Bi2ZnSc6 (space group P-62m), neutral antisite Zn on the Bi sublattice (ZnBi), 27-atom cell | r2SCAN+SOC | DOS within ~0.4 eV of EF: 1.243 states/eV per atom
sodalite-type C4A3, Ti at the Al position (TiAl), 1 in 12 | MACE-MPA-0 (machine-learned potential) | ΔE_sub: 0.54 eV